DFT results

2H-VS2 (P6_3/mmc), freestanding sheet, 2-layer slab; DFT (LDA); net magnetic moment: 0.00 μB per atom
Ta2WMn (P4/mmm), (110)-oriented surface, 4.4 Å thick; TASK; net magnetic moment: 0.69 μB per atom
MnIr3 (P-6m2), (11-20)-oriented surface, 4.0 Å thick; DFT-PBEsol; net magnetic moment: 0.09 μB per atom
Mn2ZrGe2 (I4/mmm), (100) surface, 7.5 Å film; hybrid DFT (HSE06); net magnetic moment: 1.59 μB per atom
Fe4Al3, film with its surfaces parallel to the (001) planes, approx. thickness: 10 Å, orientation: {100} (parent cubic basis), substitution: Ga for outermost Al; DFT (r2SCAN); net magnetic moment: 1.34 μB per atom
CrCoPt2 (P4/mmm); hybrid DFT (HSE06); net magnetic moment: 1.53 μB per atom
FeCo5Zn2 (I4/mmm); DFT (LDA); net magnetic moment: 1.20 μB per atom
Ta2NbVN4 (P-6m2), (11-20)-oriented surface, 7.2 Å thick; MS-B86bl (remark: doubtful); net magnetic moment: 0.06 μB per atom
SrMn2Si2 (Fmmm); DFT-PBEsol; net magnetic moment: 0.75 μB per atom
TiHg (P4/mmm); HISS (remark: doubtful); net magnetic moment: 0.62 μB per atom
MnPdNiGa (I-4m2), (100)-oriented surface, 7.6 Å thick; r2SCAN+rVV10; net magnetic moment: 1.19 μB per atom
GdCuO2 (R-3m), (11-20)-oriented surface, 7.2 Å thick; hybrid DFT (HSE06); net magnetic moment: 1.75 μB per atom